When an ordered monolayer of the phosphonic acid C7H9O3P (R-PO(OH)2 → RPO3H* + ½ H2, R = benzyl) on clean Al(111) is calculated with rev-vdW-DF2 (remark: not checked against measurements; a thicker slab binds a little more weakly; a small difference, which magnifies errors), the energy change per molecule added on taking the packing density from 3.63 to 4.15 per nm² (negative if energy is released) is -2.3 eV and the energy change per molecule added on taking the packing density from 4.15 to 4.84 per nm² (negative if energy is released) is -1.8 eV. We ran rev-vdW-DF2 on an ordered monolayer of the carboxylic acid C13H26O2 (R-COOH → RCOO* + H*, R = dodecyl, H* on a surface anion) on bare RuO2(110) (remark: not checked against measurements; r2SCAN+rVV10's magnetism here may be an artefact; a small difference, which magnifies errors; at one density or more, not every molecule is bonded to the surface; at one density or more, protons moved, so the layer isn't quite the equation's product; at one density or more, without spin, though the layer may be magnetic) and found that its energy change per molecule added on taking the packing density from 3.40 to 5.10 per nm² (negative if energy is released) is -1.7 eV. We ran rev-vdW-DF2 on an ordered monolayer of C6H6O (R-OH → RO* + H*, R = phenyl, H* on a surface anion) on bare TiO2(110) in the rutile structure (remark: not checked against measurements; sensitive to the slab's thickness; a small difference, which magnifies errors; at one density or more, not every molecule is bonded to the surface; at one density or more, protons moved, so the layer isn't quite the equation's product) and found that its energy change per molecule added on taking the packing density from 3.49 to 5.23 per nm² (negative if energy is released) is -0.5 eV. We ran rev-vdW-DF2 on an ordered monolayer of the carboxylic acid C12H22O2 (R-COOH → RCOO* + ½ H2, R = undec-10-enyl) on bare Ag(111) (remark: not checked against measurements; a small difference, which magnifies errors) and found that its energy change per molecule added on taking the packing density from 3.97 to 4.63 per nm² (negative if energy is released) is -0.8 eV and its energy change per molecule added on taking the packing density from 4.63 to 5.56 per nm² (negative if energy is released) is -1.5 eV.